Simulation summary

[GGA-PBEsol] Ag2SnSe3 (Cmc21): formation energy = -0.2 eV per atom
[r²SCAN] hexagonal La3GdCd12 (P-6m2): formation energy = -0.3 eV per atom
[GGA-PBEsol] monoclinic Hf2CuGe (P2_1/m): formation energy = -0.5 eV per atom
[rVV10] orthorhombic CoTeMoO6 (P2_12_12), two-dimensional crystal, 1L nanosheet (remark: not the ground state): formation energy = -1.5 eV per atom
[PET-MAD-S 1.6 (machine-learned potential)] tetragonal Sr2MgPd4Sb3 (P-4m2): formation energy = -0.9 eV per atom
[LDA] CaPdCuGa (R3m) (remark: doubtful: it includes the strain energy of another functional's geometry): formation energy = -0.5 eV per atom
[HSE] orthorhombic WRu2Ir (Cmcm): formation energy = -0.3 eV per atom
[LDA] tetragonal MgZrRh (P4/nmm) (remark: doubtful: it includes the strain energy of another functional's geometry): formation energy = -0.5 eV per atom
[LDA] monoclinic Au7In2Ga2 (C2/m) (remark: doubtful: it includes the strain energy of another functional's geometry): formation energy = -0.2 eV per atom
[r²SCAN] hexagonal Zr3Ti3CoSe2 (P-62m): formation energy = -0.8 eV per atom
[r²SCAN] orthorhombic MgHg2S3 (Cmc2_1): formation energy = -0.7 eV per atom
[PBEsol+D3(BJ)] La2AsSb (P4/mmm) (remark: doubtful: it includes the strain energy of another functional's geometry): formation energy = -1.3 eV per atom
[optB86b-vdW] AgLiMnAsTe4 (I-4) (remark: doubtful: it includes the strain energy of another functional's geometry): formation energy = -0.1 eV per atom
[rSCAN] K4OBr2 (I4/mmm) (remark: doubtful: it includes the strain energy of another functional's geometry): formation energy = -1.7 eV per atom
[SevenNet-0 (machine-learned potential)] hexagonal YPd2Sb (P6_3/mmc): formation energy = -0.9 eV per atom
[SevenNet-l3i5 (machine-learned potential)] MgPt2Ni (I4/mmm): formation energy = -0.5 eV per atom
[r²SCAN] orthorhombic SrCuZn2Ga (Imm2): formation energy = -0.3 eV per atom
[HSE] orthorhombic TaTi4Nb4 (Fmm2): formation energy = 0.1 eV per atom
[r²SCAN] trigonal Nb2V2CN3 (P3m1): formation energy = -1.0 eV per atom
[optB88-vdW] monoclinic NbWS2Se2 (C2/m) (remark: doubtful: it includes the strain energy of another functional's geometry): formation energy = -0.9 eV per atom
[r²SCAN+SOC] monoclinic Ca2AgPdZn (C2/c) (remark: doubtful: it includes the strain energy of another functional's geometry): formation energy = -0.5 eV per atom
[r²SCAN+rVV10] monoclinic Zr2Se3Te (Cc), two-dimensional crystal, 1L nanosheet (remark: doubtful: it includes the strain energy of another functional's geometry): formation energy = -1.4 eV per atom
[HSE] hexagonal ScZnIn (P-62m) (remark: doubtful: it includes the strain energy of another functional's geometry): formation energy = -0.4 eV per atom
[MACE-MPA-0 (machine-learned potential)] monoclinic Pd6ZnIn5 (C2/m): formation energy = -0.5 eV per atom